Relaxed structures from a DFT study of these cases:
- P on Si's site with added H near the interface of Al2O3 on Si(001)
- P on Si's site near the interface of Al2O3 on Si(001)

They can include metastable forms and reference structures, such as a clean host or a free molecule. Learned potentials proposed many of the starting structures, and made any amorphous part.

A periodic cell (Al54H5O93PSi103, charge +1, net moment 1 μB), relaxed in r2SCAN:
256
Lattice="10.8885 0 0 0 10.8885 0 0.0498 0.3116 31.9149" pbc="T T T"
O 1.445 4.247 0.032
O 4.023 7.096 0.107
Si 8.362 2.582 0.543
Si 0.231 5.299 0.519
Si 5.095 5.925 0.529
Si 5.994 10.435 0.486
Si 7.724 8.767 0.634
Si 10.685 0.44 0.678
Si 2.555 3.192 0.692
Si 3.033 8.26 0.711
Si 6.848 1.347 1.829
Si 1.369 6.969 1.798
Si 6.791 6.981 1.836
Si 9.553 4.172 1.865
Si 9.476 9.702 1.88
Si 1.418 1.554 1.952
Si 4.09 4.349 1.98
Si 4.301 9.687 1.994
Si 5.499 2.846 3.143
Si 2.827 0.161 3.225
Si 8.192 5.596 3.153
Si 0.019 8.319 3.164
Si 8.183 0.148 3.336
Si 10.88 2.862 3.312
Si 2.69 5.669 3.303
Si 5.527 8.277 3.367
Si 6.839 4.226 4.533
Si 1.399 9.681 4.54
Si 4.137 1.547 4.59
Si 1.363 4.258 4.632
Si 9.541 6.965 4.553
Si 9.541 1.513 4.669
Si 4.086 6.97 4.663
Si 6.86 9.658 4.697
Si 0.043 0.132 5.943
Si 5.473 5.572 5.934
Si 5.464 0.168 5.983
Si 2.748 2.885 5.952
Si 8.174 2.904 5.971
Si 10.891 5.622 5.965
Si 2.727 8.345 5.973
Si 8.229 8.301 5.995
Si 1.374 1.512 7.304
Si 6.83 1.529 7.339
Si 4.11 4.239 7.307
Si 9.536 4.263 7.336
Si 6.822 6.949 7.309
Si 1.379 6.974 7.335
Si 4.082 9.695 7.339
Si 9.592 9.674 7.331
Si 2.694 0.147 8.683
Si 8.217 0.152 8.672
Si 5.455 2.894 8.674
Si 10.899 2.871 8.675
Si 2.759 5.599 8.672
Si 8.188 5.636 8.689
Si 0.036 8.331 8.71
Si 5.46 8.314 8.675
Si 4.058 1.527 9.979
Si 1.378 4.241 10.02
Si 6.818 4.277 10.014
Si 6.849 9.677 10.021
Si 9.547 1.509 10.072
Si 4.112 6.95 10.059
Si 9.549 7.002 10.064
Si 1.36 9.677 10.104
Si 5.437 0.17 11.282
Si 2.72 2.855 11.37
Si 8.17 2.926 11.362
Si 0.027 5.616 11.373
Si 5.511 5.616 11.431
Si 2.744 8.296 11.424
Si 10.884 0.156 11.494
Si 8.172 8.335 11.457
Si 6.609 1.696 12.587
Si 4.127 4.189 12.683
Si 9.53 4.28 12.713
Si 4.176 9.686 12.673
Si 1.409 1.508 12.803
Si 1.378 6.919 12.788
Si 6.895 6.941 12.854
Si 9.563 9.614 12.893
H 7.481 0.706 13.595
Si 10.827 2.894 14.042
Si 2.801 5.51 14.016
Si 5.537 8.41 14.088
Si 2.847 10.977 14.064
Si 5.392 2.886 14.174
Si 8.269 5.552 14.235
Si 10.897 8.224 14.21
P 8.419 10.725 14.608
Si 4.166 6.952 15.27
Si 1.428 4.147 15.377
Si 1.454 9.648 15.383
Si 6.829 4.162 15.529
Si 4.101 1.441 15.565
Si 9.55 1.6 15.585
Si 9.597 6.893 15.714
Si 6.764 9.572 15.803
Si 0.509 0.562 16.476
Si 2.181 2.262 16.61
Si 2.692 8.113 16.63
Si 5.674 5.839 16.663
Si 0.531 5.772 16.778
Si 5.587 0.414 17.125
Si 7.933 2.697 17.053
Si 7.976 7.994 17.097
O 1.586 6.991 17.152
O 6.851 6.8 17.349
O 6.97 1.346 17.51
H 4.838 5.281 17.742
O 3.625 8.702 17.795
H 0.152 0.26 17.886
O 0.448 5.013 18.219
O 2.235 2.342 18.265
O 8.534 8.687 18.431
O 8.289 3.338 18.461
O 5.189 0.353 18.748
Al 1.639 0.839 19.324
Al 1.08 3.616 19.28
O 1.543 10.014 19.282
Al 7.038 0.857 19.446
Al 3.766 8.255 19.462
O 8.799 0.587 19.605
O 2.523 4.662 19.604
O 5.469 7.617 19.583
O 0.354 2.035 19.674
O 5.444 4.698 19.814
Al 1.191 6.037 19.778
O 7.954 5.605 19.869
Al 6.29 6.154 20.026
O 2.28 7.463 19.998
Al 8.667 9.605 19.959
O 10.723 7.197 20.106
Al 7.65 3.769 20.162
O 6.597 2.285 20.315
O 6.923 10.132 20.316
Al 0.892 8.772 20.367
O 2.909 1.036 20.544
Al 4.445 11.071 20.456
Al 9.848 1.582 20.637
Al 3.936 4.423 20.581
O 0.293 4.671 20.586
Al 9.157 6.614 20.725
O 4.305 9.373 20.724
O 10.206 9.624 20.803
Al 6.049 8.677 21.001
O 8.118 8.096 21.106
O 9.088 3.113 21.159
O 4.163 3.027 21.63
O 6.122 6.638 21.774
O 5.263 0.717 21.936
O 10.652 0.921 22.042
O 3.438 5.496 22.002
Al 2.83 1.921 22.082
Al 5.874 2.491 22.08
O 6.952 4.054 22.05
O 1.411 9.207 22.117
Al 10.483 4.424 22.171
O 9.115 5.669 22.247
O 1.544 3.132 22.368
Al 10.67 10.026 22.525
Al 4.679 6.465 22.759
O 6.251 9.132 22.758
O 7.395 1.664 22.909
Al 8.238 8.439 22.911
Al 6.701 10.924 22.932
Al 8.355 3.112 22.976
Al 2.207 4.65 22.984
O 0.753 5.609 23.065
Al 7.253 5.565 23.111
O 10.028 8.298 23.184
O 4.009 7.958 23.274
O 8.389 10.216 23.25
O 2.197 0.904 23.35
Al 2.458 8.77 23.423
Al 0.443 1.784 23.535
O 10.096 3.153 23.452
O 5.319 2.721 23.969
O 5.519 5.556 23.979
Al 0.046 6.991 23.964
O 7.682 7.137 23.966
O 10.773 10.824 24.248
O 7.977 4.335 24.313
Al 5.008 9.177 24.291
O 3.023 4.115 24.425
O 5.773 10.824 24.519
O 1.492 7.847 24.587
Al 4.782 4.197 24.716
O 3.241 9.773 24.716
Al 9.159 10.486 24.846
Al 2.187 0.446 25.105
Al 5.106 1.419 25.103
O 1.065 2.052 25.312
O 10.27 6.156 25.363
Al 8.89 5.057 25.6
O 3.478 1.581 25.717
Al 7.42 7.672 25.658
O 5.73 8.277 25.651
O 8.57 9.046 25.697
Al 2.334 3.167 25.864
O 8.584 0.613 26.19
Al 2.019 8.432 26.218
O 7.733 6.085 26.448
O 1.465 10.217 26.438
O 4.509 4.341 26.49
O 1.865 4.92 26.534
O 5.904 2.024 26.569
O 9.893 4.22 26.815
O 3.489 7.434 26.764
Al 0.299 5.74 26.921
Al 3.402 5.7 27.067
Al 7.379 1.371 27.182
O 0.818 7.516 27.194
Al 5.201 8.104 27.42
Al 8.246 9.749 27.367
O 2.741 2.898 27.745
Al 4.741 2.861 27.68
O 7.273 8.282 27.677
Al 0.426 10.86 27.738
Al 9.693 2.976 27.997
O 9.957 9.718 27.957
O 7.982 2.648 28.181
Al 7.63 6.581 28.174
O 7.069 10.884 28.215
O 10.634 1.517 28.336
O 5.673 6.54 28.269
O 4.695 9.424 28.373
O 9.455 6.876 28.523
Al 10.656 8.127 28.491
O 0.536 5.218 28.687
O 4.442 1.35 28.768
Al 1.924 4.189 28.899
O 3.33 5.279 28.851
O 1.807 10.935 28.936
Al 2.713 1.537 28.95
O 5.613 3.774 28.959
Al 5.465 10.752 29.112
O 7.973 5.221 29.299
Al 5.015 5.398 29.419
Al 7.295 3.634 29.527
Al 9.825 5.404 29.616
O 9.92 3.511 29.689
O 1.661 2.682 29.909
O 0.57 8.572 29.901
Al 10.861 2.069 30.179
Al 1.403 9.94 30.377
O 5.703 10.918 30.833
O 0.388 0.425 31.033
O 5.527 5.556 31.04
O 7.532 3.158 31.151
O 10.29 6.021 31.165
H 8.196 8.699 31.166
H 3.433 2.878 31.539
O 2.626 9.631 31.504
O 9.78 1.986 31.888

A periodic cell (Al54H5O93PSi103, charge +1, net moment 1 μB), relaxed in r2SCAN:
256
Lattice="10.8885 0 0 0 10.8885 0 0.0498 0.3116 31.9149" pbc="T T T"
O 1.469 4.242 0.027
O 4.047 7.086 0.106
Si 8.378 2.571 0.546
Si 0.251 5.287 0.52
Si 5.118 5.913 0.527
Si 6.017 10.419 0.486
Si 7.749 8.75 0.625
Si 10.706 0.429 0.674
Si 2.578 3.181 0.682
Si 3.053 8.248 0.707
Si 6.881 1.323 1.838
Si 1.398 6.951 1.801
Si 6.821 6.962 1.831
Si 1.447 1.54 1.945
Si 9.582 4.153 1.869
Si 9.507 9.682 1.869
Si 4.119 4.329 1.974
Si 4.327 9.668 1.994
Si 5.531 2.826 3.141
Si 2.858 0.146 3.223
Si 8.222 5.578 3.154
Si 0.047 8.304 3.162
Si 8.226 0.119 3.339
Si 0.026 2.843 3.314
Si 2.724 5.648 3.303
Si 5.56 8.256 3.365
Si 6.874 4.2 4.533
Si 1.433 9.662 4.537
Si 4.176 1.525 4.589
Si 1.402 4.234 4.635
Si 9.575 6.946 4.55
Si 9.589 1.482 4.673
Si 4.125 6.944 4.665
Si 6.903 9.625 4.698
Si 5.512 5.542 5.939
Si 0.095 0.11 5.96
Si 5.516 0.145 5.977
Si 2.794 2.861 5.958
Si 8.213 2.869 5.967
Si 0.039 5.604 5.959
Si 2.763 8.325 5.966
Si 8.266 8.264 6.011
Si 1.441 1.487 7.325
Si 6.874 1.501 7.35
Si 4.154 4.211 7.319
Si 9.577 4.233 7.317
Si 6.863 6.899 7.329
Si 1.417 6.954 7.327
Si 4.133 9.672 7.319
Si 9.627 9.653 7.334
Si 2.802 0.134 8.7
Si 8.26 0.124 8.694
Si 0.055 2.858 8.662
Si 5.503 2.865 8.697
Si 2.798 5.578 8.671
Si 8.222 5.552 8.708
Si 0.079 8.309 8.704
Si 5.492 8.287 8.664
Si 1.43 4.211 10.016
Si 9.601 6.934 10.028
Si 6.88 9.626 10.016
Si 4.165 1.495 10.052
Si 9.616 1.496 10.063
Si 6.868 4.192 10.083
Si 4.159 6.917 10.057
Si 1.455 9.647 10.066
Si 0.127 0.149 11.415
Si 5.565 0.138 11.385
Si 2.776 2.843 11.385
Si 0.07 5.584 11.361
Si 5.547 5.586 11.447
Si 8.209 8.235 11.391
Si 2.789 8.265 11.415
Si 8.216 2.816 11.459
H 8.367 10.9 11.907
Si 9.333 9.894 12.641
Si 4.158 4.182 12.708
Si 9.542 4.292 12.706
Si 4.181 9.682 12.673
Si 1.429 1.52 12.801
Si 1.342 6.967 12.767
Si 6.85 1.464 12.878
Si 6.908 6.945 12.854
Si 10.827 2.916 14.043
Si 2.79 5.54 14.016
Si 10.794 8.348 14.101
Si 5.546 8.434 14.094
Si 2.854 10.989 14.067
Si 5.439 2.861 14.207
Si 8.273 5.565 14.238
P 8.098 0.19 14.404
Si 4.153 6.986 15.253
Si 1.391 9.677 15.327
Si 1.412 4.18 15.365
Si 4.061 1.477 15.58
Si 9.473 1.661 15.556
Si 6.815 4.215 15.558
Si 9.596 6.978 15.648
Si 6.741 9.711 15.756
Si 0.422 0.574 16.44
Si 2.112 2.278 16.597
Si 2.66 8.154 16.607
Si 5.681 5.934 16.662
Si 0.509 5.82 16.752
Si 7.998 8.12 17.034
Si 5.544 0.47 17.144
Si 7.913 2.746 17.083
O 1.584 7.013 17.132
O 6.842 6.958 17.26
O 6.926 1.407 17.536
H 4.898 5.402 17.792
O 3.577 8.748 17.781
H 0.082 0.261 17.853
O 0.414 5.058 18.193
O 2.174 2.358 18.25
O 8.543 8.77 18.393
O 8.296 3.363 18.494
O 5.151 0.393 18.767
Al 1.598 0.869 19.321
Al 1.014 3.648 19.268
O 1.496 10.047 19.271
Al 3.735 8.277 19.445
Al 7.001 0.885 19.457
O 8.762 0.618 19.619
O 2.461 4.676 19.617
O 5.436 7.63 19.573
O 0.311 2.06 19.678
O 5.379 4.722 19.824
Al 1.146 6.067 19.768
O 7.908 5.623 19.868
Al 6.242 6.164 20.042
O 2.245 7.489 19.981
Al 8.642 9.634 19.95
O 10.686 7.233 20.097
Al 7.642 3.788 20.182
O 6.573 2.319 20.325
O 6.895 10.146 20.303
Al 0.858 8.802 20.36
Al 4.4 0.207 20.464
O 2.863 1.062 20.548
Al 3.879 4.442 20.59
O 0.208 4.713 20.556
Al 9.817 1.599 20.651
Al 9.13 6.62 20.721
O 4.272 9.393 20.713
O 10.176 9.654 20.807
Al 6.019 8.698 20.989
O 8.095 8.112 21.093
O 9.07 3.132 21.187
O 4.12 3.047 21.641
O 6.092 6.663 21.778
O 5.242 0.736 21.929
O 3.403 5.524 22.008
O 10.623 0.942 22.054
Al 2.763 1.963 22.074
Al 5.841 2.514 22.082
O 6.925 4.076 22.056
O 1.385 9.232 22.115
Al 10.464 4.423 22.168
O 9.085 5.682 22.25
O 1.488 3.19 22.338
Al 10.639 10.045 22.527
O 6.223 9.152 22.747
Al 4.652 6.484 22.762
O 7.369 1.683 22.911
Al 8.21 8.455 22.899
Al 6.676 10.943 22.926
Al 8.326 3.131 22.992
Al 2.175 4.68 22.992
O 0.721 5.636 23.055
Al 7.231 5.585 23.115
O 10.001 8.318 23.185
O 8.362 10.231 23.25
O 3.985 7.976 23.278
O 2.151 0.957 23.358
Al 2.434 8.789 23.417
O 10.068 3.168 23.479
Al 0.391 1.784 23.569
O 5.299 2.739 23.97
O 5.491 5.574 23.981
Al 10.906 7.01 23.964
O 7.655 7.159 23.965
O 7.946 4.355 24.322
Al 4.988 9.197 24.286
O 10.739 10.844 24.255
O 2.994 4.12 24.421
O 5.758 10.841 24.518
O 1.469 7.867 24.586
Al 4.754 4.212 24.714
O 3.224 9.811 24.688
Al 9.126 10.498 24.849
Al 2.174 0.464 25.107
Al 5.092 1.436 25.103
O 1.039 2.06 25.34
O 10.253 6.164 25.364
Al 8.872 5.068 25.605
O 3.464 1.597 25.718
Al 7.398 7.687 25.659
O 5.709 8.298 25.653
O 8.55 9.059 25.704
Al 2.315 3.179 25.871
O 8.566 0.627 26.194
Al 1.99 8.434 26.223
O 1.452 10.222 26.434
O 4.488 4.353 26.489
O 1.851 4.932 26.532
O 7.72 6.103 26.451
O 5.89 2.037 26.571
O 9.875 4.23 26.821
O 3.467 7.447 26.766
Al 0.283 5.743 26.922
Al 3.385 5.712 27.072
Al 7.363 1.382 27.189
O 0.794 7.519 27.195
Al 5.185 8.117 27.424
Al 8.232 9.758 27.374
Al 4.727 2.871 27.681
O 7.255 8.292 27.684
Al 0.416 10.867 27.738
O 2.73 2.91 27.751
Al 9.681 2.983 28.003
O 9.945 9.727 27.961
O 7.971 2.654 28.192
Al 7.617 6.591 28.18
O 7.055 10.893 28.218
O 10.624 1.522 28.341
O 5.656 6.549 28.268
O 4.681 9.432 28.385
O 9.438 6.888 28.541
Al 10.641 8.135 28.497
O 0.524 5.224 28.687
O 4.433 1.358 28.773
Al 1.913 4.196 28.913
O 3.317 5.288 28.856
O 1.805 10.938 28.928
Al 2.705 1.544 28.951
O 5.603 3.781 28.959
Al 5.456 10.759 29.119
O 7.963 5.226 29.303
Al 5.005 5.404 29.418
Al 7.283 3.64 29.539
Al 9.816 5.408 29.624
O 9.916 3.515 29.694
O 1.653 2.685 29.914
O 0.574 8.575 29.897
Al 10.855 2.068 30.181
Al 1.417 9.937 30.371
O 5.712 10.92 30.839
O 0.404 0.42 31.028
O 5.541 5.547 31.034
O 7.539 3.157 31.161
O 10.301 6.014 31.173
H 8.22 8.683 31.157
H 3.451 2.873 31.522
O 2.638 9.616 31.499
O 9.794 1.975 31.884

A periodic cell (Al54H5O93PSi103, charge +1, net moment 1 μB), relaxed in r2SCAN:
256
Lattice="10.8885 0 0 0 10.8885 0 0.0498 0.3116 31.9149" pbc="T T T"
O 1.463 4.252 0.024
O 4.042 7.097 0.101
Si 8.374 2.58 0.54
Si 0.245 5.298 0.515
Si 5.112 5.924 0.523
Si 6.01 10.434 0.484
Si 7.741 8.765 0.624
Si 10.7 0.437 0.671
Si 2.571 3.192 0.679
Si 3.049 8.26 0.702
Si 6.871 1.341 1.831
Si 1.389 6.966 1.793
Si 6.812 6.977 1.827
Si 1.438 1.552 1.941
Si 9.573 4.167 1.862
Si 9.499 9.695 1.869
Si 4.111 4.344 1.971
Si 4.318 9.683 1.989
Si 5.52 2.842 3.137
Si 8.213 5.593 3.146
Si 2.848 0.16 3.217
Si 0.04 8.316 3.158
Si 8.216 0.141 3.329
Si 0.015 2.858 3.306
Si 2.714 5.664 3.295
Si 5.55 8.273 3.359
Si 6.863 4.22 4.527
Si 9.565 6.959 4.546
Si 1.424 9.677 4.533
Si 4.161 1.542 4.583
Si 1.39 4.251 4.623
Si 9.575 1.503 4.667
Si 4.113 6.962 4.657
Si 6.893 9.65 4.684
Si 0.081 0.129 5.947
Si 2.775 2.881 5.947
Si 5.498 5.562 5.93
Si 5.503 0.164 5.965
Si 8.201 2.894 5.961
Si 0.03 5.614 5.953
Si 2.755 8.34 5.962
Si 8.254 8.292 5.99
Si 1.422 1.504 7.314
Si 6.856 1.526 7.335
Si 4.136 4.23 7.306
Si 9.569 4.248 7.321
Si 6.853 6.933 7.305
Si 1.406 6.965 7.321
Si 4.132 9.685 7.313
Si 9.618 9.669 7.322
Si 2.788 0.149 8.672
Si 8.242 0.145 8.665
Si 0.041 2.864 8.671
Si 5.486 2.893 8.678
Si 2.782 5.592 8.666
Si 8.223 5.612 8.676
Si 0.069 8.328 8.691
Si 5.483 8.298 8.664
Si 4.131 1.521 10.022
Si 1.408 4.231 10.019
Si 6.846 4.276 10.02
Si 9.585 6.981 10.036
Si 1.448 9.668 10.042
Si 6.871 9.66 10.004
Si 9.572 1.502 10.065
Si 4.137 6.935 10.059
Si 5.512 0.144 11.337
Si 0.093 0.13 11.405
Si 2.747 2.848 11.377
Si 8.17 2.911 11.374
Si 0.049 5.608 11.366
Si 5.536 5.613 11.438
Si 2.765 8.284 11.414
Si 8.185 8.294 11.412
Si 6.773 1.559 12.732
Si 4.171 4.162 12.692
Si 9.536 4.291 12.711
Si 9.621 9.599 12.733
Si 4.175 9.681 12.674
Si 1.407 1.518 12.807
Si 1.384 6.922 12.786
Si 6.9 6.957 12.869
H 9.341 1.27 12.973
P 8.521 0.488 13.843
Si 2.849 5.523 14.016
Si 10.888 2.988 14.074
Si 5.53 8.433 14.103
Si 2.846 10.985 14.056
Si 5.425 2.829 14.197
Si 8.263 5.554 14.239
Si 10.868 8.246 14.197
Si 4.16 6.981 15.28
Si 1.478 4.212 15.389
Si 1.431 9.67 15.363
Si 6.808 4.17 15.539
Si 4.073 1.439 15.582
Si 9.541 1.72 15.559
Si 9.566 6.923 15.709
Si 6.582 9.55 15.907
Si 0.443 0.576 16.437
Si 2.141 2.279 16.6
Si 2.666 8.146 16.632
Si 5.657 5.851 16.668
Si 0.513 5.809 16.772
Si 7.883 2.697 17.067
Si 7.934 8.019 17.104
Si 5.522 0.406 17.165
O 1.557 7.032 17.159
O 6.856 6.775 17.368
O 6.924 1.344 17.523
H 4.814 5.283 17.739
H 0.083 0.266 17.845
O 3.589 8.73 17.806
O 0.426 5.032 18.204
O 2.196 2.339 18.256
O 8.517 8.694 18.436
O 8.268 3.331 18.471
O 5.141 0.391 18.793
Al 1.607 0.853 19.326
Al 1.036 3.631 19.275
O 1.497 10.032 19.269
Al 7.002 0.864 19.461
Al 3.744 8.262 19.466
O 8.765 0.594 19.617
O 2.483 4.664 19.613
O 5.446 7.626 19.579
O 0.319 2.046 19.671
O 5.407 4.713 19.812
Al 1.162 6.051 19.777
O 7.932 5.604 19.878
Al 6.268 6.16 20.022
O 2.255 7.474 19.997
Al 8.641 9.611 19.963
O 10.699 7.214 20.106
Al 7.639 3.772 20.174
O 6.578 2.299 20.329
O 6.897 10.131 20.318
Al 0.864 8.787 20.363
Al 4.402 11.078 20.482
O 2.864 1.043 20.56
Al 9.822 1.584 20.644
Al 3.904 4.432 20.583
O 0.237 4.692 20.569
Al 9.142 6.61 20.731
O 4.276 9.376 20.736
O 10.181 9.637 20.809
Al 6.024 8.68 21.006
O 8.103 8.097 21.11
O 9.072 3.117 21.174
O 4.132 3.035 21.634
O 6.102 6.652 21.77
O 5.243 0.725 21.944
O 10.633 0.931 22.048
O 3.419 5.51 22.002
Al 2.779 1.951 22.081
Al 5.85 2.501 22.085
O 6.932 4.064 22.057
O 1.392 9.223 22.116
Al 10.476 4.415 22.174
O 1.502 3.173 22.349
O 9.1 5.669 22.257
Al 10.648 10.036 22.526
Al 4.664 6.474 22.759
O 6.23 9.14 22.761
O 7.376 1.672 22.915
Al 8.22 8.445 22.909
Al 6.682 10.932 22.933
Al 8.334 3.121 22.985
Al 2.189 4.67 22.988
O 0.735 5.626 23.059
Al 7.239 5.573 23.114
O 10.011 8.31 23.19
O 8.37 10.222 23.25
O 3.991 7.962 23.282
O 2.162 0.942 23.36
Al 2.443 8.78 23.418
O 10.075 3.156 23.471
Al 0.403 1.776 23.562
O 5.302 2.731 23.97
O 5.501 5.565 23.978
Al 10.917 7.001 23.964
O 7.664 7.146 23.968
O 7.955 4.343 24.321
Al 4.994 9.186 24.29
O 10.746 10.839 24.253
O 3.004 4.116 24.422
O 5.764 10.832 24.527
O 1.477 7.859 24.587
Al 4.764 4.206 24.714
O 3.23 9.798 24.695
Al 9.133 10.493 24.848
Al 2.18 0.457 25.108
Al 5.096 1.429 25.104
O 1.045 2.055 25.336
O 10.257 6.16 25.363
Al 8.876 5.063 25.602
O 3.469 1.591 25.72
Al 7.404 7.679 25.66
O 5.714 8.287 25.655
O 8.554 9.054 25.701
Al 2.319 3.175 25.868
O 8.572 0.621 26.193
Al 1.998 8.432 26.221
O 1.455 10.218 26.433
O 4.495 4.351 26.489
O 1.855 4.928 26.531
O 7.723 6.096 26.452
O 5.894 2.034 26.57
O 9.88 4.228 26.818
O 3.473 7.444 26.766
Al 0.287 5.742 26.92
Al 3.39 5.708 27.069
Al 7.368 1.379 27.185
O 0.8 7.518 27.194
Al 5.189 8.113 27.424
Al 8.235 9.755 27.371
O 2.733 2.908 27.748
Al 4.73 2.869 27.679
O 7.26 8.29 27.683
Al 0.418 10.866 27.734
Al 9.684 2.981 27.999
O 9.948 9.725 27.959
O 7.974 2.653 28.186
Al 7.62 6.589 28.178
O 7.058 10.891 28.216
O 10.625 1.521 28.337
O 5.661 6.547 28.268
O 4.684 9.43 28.382
O 9.443 6.886 28.535
Al 10.646 8.133 28.494
O 0.527 5.223 28.686
O 4.434 1.357 28.769
Al 2.706 1.543 28.948
Al 1.916 4.195 28.907
O 3.32 5.287 28.854
O 1.804 10.939 28.926
O 5.604 3.779 28.958
Al 5.458 10.759 29.115
O 7.965 5.225 29.301
Al 5.008 5.403 29.417
Al 7.285 3.639 29.531
Al 9.818 5.408 29.618
O 9.917 3.515 29.69
O 1.655 2.685 29.912
O 0.573 8.575 29.898
Al 10.856 2.07 30.176
Al 1.412 9.94 30.368
O 5.71 10.926 30.834
O 0.397 0.424 31.026
O 5.537 5.554 31.033
O 7.536 3.16 31.154
O 10.296 6.021 31.166
H 8.209 8.697 31.156
H 3.445 2.882 31.521
O 2.637 9.629 31.494
O 9.79 1.983 31.883
